{"compound": "CoTeBr", "space_group": "Cm, monoclinic", "system": "point defect I_Te, site fraction 1/12", "method": "r2SCAN+rVV10", "a [Å]": 6.247, "unit cell dimension b [Å]": 3.615, "length of lattice vector c [Å]": 6.615, "average of the 3 shortest interatomic distances from the doping site [Å]": 2.679, "per-atom volume change ΔV/V0 [%]": 1.628}
{"compound": "ZnRhRuV", "space_group": "F-43m, cubic", "system": "point defect Ti_V, site fraction 1/8", "method": "r²SCAN", "a [Å]": 5.971, "average of the 8 shortest interatomic distances from the doping site [Å]": 2.615, "per-atom volume change ΔV/V0 [%]": 0.507}